Computed values

F-43m phase of AlAs with Sn-for-Al substitution at 6.25% of the Al positions (doping level 1.4×10²¹ cm⁻³), neutral dopants arranged periodically, fixed undoped r2SCAN cell, without spin-orbit interaction; TASK on r2SCAN geometries (remark: not checked against measurements; its carriers are neither clearly free nor bound); fraction of the conduction band edge state on tin: 8.6 %; conduction band edge spin splitting (minority minus majority): 0.068 eV
non-crystalline In–Ga–Zn oxide with [In]:[Ga]:[Zn] = 2:3:1, O atom (bonded to 2 Ga and 1 Zn; 2.88 Å from the defect) at an O vacancy (charge +2; the missing O was bonded to 1 In and 2 Ga; nearest metals In at 1.9 Å, Ga at 2.5 Å, Ga at 2.6 Å, Ga at 3.0 Å and Ga at 3.3 Å); HSE06 on r2SCAN geometries (remark: such values missed their lab check; a learned potential made the glass); ¹⁷O quadrupole coupling constant (C_Q): 5.19 MHz
Si(OH)3-F + H3O⁺(aq) (acid hydrolysis, Si–F cleavage), 2 additional explicit water molecules, 1 M etchant, associative mechanism; ωB97M-V/SMD//B3LYP-D4 (remark: this method missed its lab check; probably too high, as the hydronium must stay beside the bond); free energy of the pre-reaction complex with respect to the isolated reactants at 25 °C: 23.6 kJ mol⁻¹; ΔG_TS1 relative to the sum of the isolated reactants (Si–O bond making, T = 25 °C): 55.2 kJ mol⁻¹; Gibbs free energy change for forming the intermediate adduct from the separated reactants at 25 °C: 54.2 kJ mol⁻¹; ΔG_TS2 (Si-F breaking + 2 H transfers, T = 25 °C, relative to the free reactants): 87.7 kJ mol⁻¹; product-complex free energy at 25 °C, referenced to the free reactants: 64.1 kJ mol⁻¹
α-AlF3(01-12) at its sixfold site, reaction Al* + 3 F* + CH3CN(g) → Al vacancy + AlF3(CH3CN)(g) at a top Al atom (originally bonded to 6 F), 1.92 nm² cell; r2SCAN+rVV10 (remark: not checked against measurements); energy of the overall reaction per atom removed: 4.26 eV